{"formula": "diamond (carbon)", "case": "interstitial H atom (H_i), charge 0, spin 1/2, about D3d symmetry, nucleus: C with 4 C at 1.48 to 1.55 Å, 1.48 Å from the atom with the most spin, mean of 6 alike", "xc": "r²SCAN on HSE06 geometries", "remark": "in a test radical the isotropic part was over 25% off the all-electron value", "¹³C isotropic hyperfine parameter a_iso [MHz]": -16.5, "dipolar part of the ¹³C hyperfine interaction, (A∥ − A_iso)/2 [MHz]": 0.69}
{"formula": "4H-SiC", "sg": "P63mc", "case": "Si on C's site next to a vacancy of C, 4H polytype, charge -1, spin 1/2, on the quasi-cubic site of C and the quasi-cubic site of C, about C1 symmetry, nucleus: C with 4 Si at 1.87 to 1.96 Å, 4.64 Å from the atom with the most spin, mean of 2 alike", "xc": "PBEsol on HSE06 geometries", "¹³C isotropic hyperfine parameter a_iso [MHz]": 48.0, "dipolar part of the ¹³C hyperfine interaction, (A∥ − A_iso)/2 [MHz]": 4.09, "integrated spin magnetization in the atom's Voronoi volume [electrons]": 0.057}
{"formula": "baddeleyite-type hafnium oxide", "case": "C–F defect pair (CO–FO), charge +2, spin 1/2, on the O site with 3 Hf at a mean 2.08 Å and the O site with 3 Hf at a mean 2.08 Å, about C1 symmetry, nucleus: C with 1 O at 1.45 Å and 2 Hf at 2.18 to 2.20 Å, part of the defect and with the most spin", "xc": "r²SCAN on HSE06 geometries", "remark": "in a test radical the isotropic part was over 25% off the all-electron value", "¹³C isotropic hyperfine parameter a_iso [MHz]": 166, "dipolar part of the ¹³C hyperfine interaction, (A∥ − A_iso)/2 [MHz]": 66.1}